Calculated properties

Task: estimate the r²SCAN result for PdRhGe (Pnma) (remark: metallic, and in good metals electrons carry most of the heat).
Answer: ratio of bulk to shear moduli (K/G) 3.79, longitudinal sound velocity 4.76 km s⁻¹, transverse sound velocity 2.10 km s⁻¹, average sound velocity 2.37 km s⁻¹, ΘD 289 K and amorphous limit of the lattice thermal conductivity 0.83 W/(m K)

Task: estimate the r²SCAN+rVV10 result for BaCuBi (P-6m2).
Answer: imaginary part of the interband dielectric function at 3 eV 11 and imaginary part of the interband dielectric function at 5 eV 7.0